First-principles data

| Crystal | System | Theory | Remark | Activation barrier (from the adsorbed state) [eV] | Transition-state energy (relative to the separated reactants) [eV] | Reverse barrier (from the adsorbed products) [eV] |
|---|---|---|---|---|---|---|
| NH2/H-terminated Si(100)-(2×1) (one of each per dimer, all NH2 on the same side of the dimer row) | reaction N-H* + AlMe3 → N-AlMe2* + CH4 (first ligand exchange), A_cell = 1.18 nm² | HSE06-D3(BJ)//r2SCAN+rVV10 | r2SCAN+rVV10 missed its lab check on barriers | 1.13 | -0.28 | 1.20 |
| a-SiO2 with 4.1 Si-CH3 groups/nm² | etch step (*O)3Si(CH3) + HCl(g) → (*O)3SiCl + CH4(g) (HCl replacing CH3), at the silicon atom originally bound to oxygen at 1.62, 1.64 and 1.67 Å and to carbon at 1.85 Å, with the 1.85 Å bond being cleaved, 1.45 nm² slab model | r2SCAN+rVV10 | this method missed its lab check on barriers; may include the release of crowding strain; one patch of a glass that a learned potential made; one site of one small amorphous model | 1.89 | 1.57 | 2.83 |